{"formula": "Ag5AsS4", "sg": "Cmc2_1", "xc": "MACE-MPA-0 (machine-learned potential)", "bulk modulus B_0 [GPa]": 20}
{"formula": "GaAl2Bi3", "sg": "P3m1", "xc": "DFT (PBEsol)", "bulk modulus B_0 [GPa]": 43}
{"formula": "zinc-blende CdSe", "xc": "Stillinger-Weber (force field)", "bulk modulus B_0 [GPa]": 54, "expt.": "CdSe (wurtzite, P63mc): bulk modulus 53.7 GPa"}
{"formula": "CdI2-type HfSe2", "xc": "PBE+D3(BJ)", "bulk modulus B_0 [GPa]": 37}